We ran r2SCAN+rVV10 on LiAcI4 (C2/m) and found that its mh* (4° from a) is 0.58 m_e, its mh at 4° to the (001) plane normal is 3.7 m_e and its hole effective mass along the b axis is 9.3 m_e. When C24H24N2O2 (P-1) is calculated with r2SCAN+rVV10, the hole effective mass along a direction 16° from [101] is 2.5 m_e, the hole effective mass along a direction 29° from [10−1] is 5.2 m_e and the hole mass 22° off the (010) normal is 14 m_e. We ran DFT (r2SCAN) on PbRu(PO4)2 (C2/m) and found that its hole mass parallel to the c-axis is 1.3 m_e, its hole effective mass along the b axis is 3.9 m_e and its hole effective mass perpendicular to the bc plane is 29 m_e. We ran r2SCAN+rVV10 on Tl4Sc3NpTe8 (R-3m) and found that its in-plane (ab) hole effective mass is 0.36 m_e and its hole mass parallel to the c-axis is 0.17 m_e. We ran r2SCAN+rVV10 on DyBr3 (C2/m) and found that its mh at 2° to the (001) plane normal is 0.75 m_e, its mh* (2° from a) is 3.3 m_e and its hole effective mass along the b axis is 6.2 m_e. We ran r2SCAN+U+rVV10 on Rb3Mn2Br5Cl2 (I4/mmm) and found that its in-plane (ab) hole effective mass is 5.2 m_e and its hole mass parallel to the c-axis is 8.5 m_e. When AgPaSiO5 (C2/c) is calculated with DFT (r2SCAN), the hole effective mass perpendicular to the bc plane is 4.2 m_e, the hole mass parallel to the c-axis is 4.9 m_e and the hole effective mass along the b axis is 19 m_e. When ZnCr2(SeO3)4 (Pc) is calculated with r2SCAN+U, the hole effective mass along the b axis is 3.9 m_e and the out-of-plane hole effective mass (⊥ ab) is 6.8 m_e. When ZnSb2O4 (P42/mbc) is calculated with DFT (r2SCAN), the in-plane (ab) hole effective mass is 2.4 m_e and the hole mass parallel to the c-axis is 1.6 m_e. When RbKTl2Te2 (P-3m1) is calculated with r2SCAN+rVV10, the in-plane (ab) hole effective mass is 0.48 m_e and the hole mass parallel to the c-axis is 0.78 m_e. When Tl3CrS3 (P2_1/m) is calculated with r2SCAN+rVV10, the hole effective mass perpendicular to the bc plane is 0.21 m_e, the hole effective mass along the b axis is 0.44 m_e and the hole mass parallel to the c-axis is 5.0 m_e. We ran DFT (r2SCAN) on HgIr2O6 (C2/m) and found that its mh* (10° from a) is 0.50 m_e, its mh at 10° to the (001) plane normal is 1.4 m_e and its hole effective mass along the b axis is 2.3 m_e. We ran r2SCAN+rVV10 on PdZrSe2 (P2_1/c) and found that its mh at 8° to the (001) plane normal is 0.34 m_e, its mh* (8° from a) is 0.85 m_e and its hole effective mass along the b axis is 2.5 m_e. When Ti(SO4)2 (R3) is calculated with DFT (r2SCAN), the in-plane (ab) hole effective mass is 31 m_e and the hole mass parallel to the c-axis is 14 m_e. We ran r2SCAN+rVV10 on C11H6ClMnO4S (P-1) and found that its hole effective mass along a direction 15° from [111] is 48 m_e. When C5H5NO2 (P2_12_12_1) is calculated with r2SCAN+rVV10, the hole eff. mass (a direction) is 3.9 m_e.